Calculated properties

Formula  System  Theory  Remark  ε∞ (mean)
tetragonal (P42/nmc) ZrO2 with Y on 6.25% of the cation sites and W on 3.12% of the cation sites  stress-free, one quasi-random Zr29Y2WO64 cell  DFT (PBEsol)  not checked against measurements  5.55
t-ZrO₂:Ho (P42/nmc) with 12.5% Ho on the cation sublattice and 3.12% charge-compensating V_O on the O sublattice  0 GPa, Zr₂₈Ho₄O₆₂ quasirandom supercell, single configuration  r2SCAN meta-GGA  not checked against measurements  4.94
Ba/Ta co-doped tetragonal HfO₂ (P42/nmc) with 3.12% Ba and 6.25% Ta on the cation sites  0 GPa, Hf₂₉Ta₂BaO₆₄ quasirandom supercell, single configuration  DFT (PBEsol)  not checked against measurements; the tetragonal cell is distorted, and is tetragonal only on average  5.24
Hf₀.₅Zr₀.₅O₂ in the tetragonal P42/nmc structure with Sc replacing 3.12% of the cations and F replacing 1.56% of the anions  0 GPa, Zr₁₆Hf₁₅ScO₆₃F quasirandom supercell, single configuration  DFT-LDA  not checked against measurements  5.37
HfO₂:La,H (P21/c monoclinic) with 3.12% cation-site La and 1.56% anion-site H  0 GPa, Hf₃₁LaO₆₃H quasirandom supercell, single configuration  DFT-LDA  not checked against measurements  5.00
tetragonal (P42/nmc) Hf0.5Zr0.5O2 with La on 12.5% of the cation sites, Ti on 6.25% of the cation sites and compensating vacancies on 3.12% of the O sites  stress-free, one quasi-random Hf13Zr13La4Ti2O62 cell  r²SCAN+rVV10  not checked against measurements; the tetragonal cell is distorted, and is tetragonal only on average  4.90
Pca2₁ Hf₀.₇₅Zr₀.₂₅O₂ with 3.12% Si on the cation sites  0 GPa, Hf₂₃Zr₈SiO₆₄ quasirandom supercell, single configuration  DFT-LDA  not checked against measurements  5.20
tetragonal (P42/nmc) Hf0.5Zr0.5O2 with Y on 6.25% of the cation sites and P on 6.25% of the cation sites  stress-free, one quasi-random Hf14Zr14Y2P2O64 cell  HSE06 hybrid DFT  not checked against measurements; the tetragonal cell is distorted, and is tetragonal only on average  4.39
monoclinic (P21/c) Hf0.5Zr0.5O2 with Sr on 6.25% of the cation sites and Nb on 12.5% of the cation sites  stress-free, one quasi-random Hf13Zr13Nb4Sr2O64 cell  DFT-LDA  not checked against measurements  5.31
m-Hf₀.₅Zr₀.₅O₂ (P21/c) with 1.56% S on the anion sublattice  0 GPa, Hf₁₆Zr₁₆O₆₃S quasirandom supercell, single configuration  r2SCAN meta-GGA  not checked against measurements  4.82
Si/Ce co-doped tetragonal Hf₀.₅Zr₀.₅O₂ (P42/nmc) with 3.12% Si and 3.12% Ce on the cation sites  0 GPa, Hf₁₅Zr₁₅SiCeO₆₄ quasirandom supercell, single configuration  DFT (PBEsol)  not checked against measurements; the tetragonal cell is distorted, and is tetragonal only on average  5.37
vacancy-compensated Pr-doped Pca2₁ ZrO₂, Pr on 12.5% of cation sites and vacancies on 3.12% of O sites  0 GPa, Zr₂₈Pr₄O₆₂ quasirandom supercell, single configuration  r2SCAN meta-GGA  not checked against measurements; the polar phase is strongly distorted  4.91
Hf₀.₅Zr₀.₅O₂ in the tetragonal P42/nmc structure with Sc replacing 6.25% of the cations and Cl replacing 3.12% of the anions  0 GPa, Hf₁₅Zr₁₅Sc₂O₆₂Cl₂ quasirandom supercell, single configuration  DFT-LDA  not checked against measurements; the tetragonal cell is distorted, and is tetragonal only on average  5.35
tetragonal (P42/nmc) HfO2 with Al on 3.12% of the cation sites, Y on 3.12% of the cation sites and compensating vacancies on 1.56% of the O sites  stress-free, one quasi-random Hf30AlYO63 cell  r²SCAN+rVV10  not checked against measurements; the tetragonal cell is distorted, and is tetragonal only on average  4.63
monoclinic (P21/c) HfO₂ with La on 3.12% and Y on 3.12% of cation sites and compensating vacancies on 1.56% of O sites  0 GPa, Hf₃₀LaYO₆₃ quasirandom supercell, single configuration  r²SCAN+rVV10  not checked against measurements  4.55
HfO₂:(Mg,Ta) in the polar Pca2₁ phase, on 3.12% and 6.25% of cation sites respectively  0 GPa, Hf₂₉Ta₂MgO₆₄ quasirandom supercell, single configuration  r2SCAN meta-GGA  not checked against measurements  4.73
polar orthorhombic Hf₀.₅Zr₀.₅O₂ (Pca2₁) with C on 3.12% of anion sites, charge-compensated by vacancies on 3.12% of O sites  0 GPa, Hf₁₆Zr₁₆C₂O₆₀ quasirandom supercell, single configuration  DFT (PBEsol)  not checked against measurements  5.62